Calculations on pseudobrookite-type magnesium dititanate with DFT (PBEsol) yield a calculated density of 3.67 g cm⁻³ and an energy above the lowest-energy combination of other phases of -2 meV/atom. Measurements on it find a density of 3.66 g/cm³ (theoretical full density).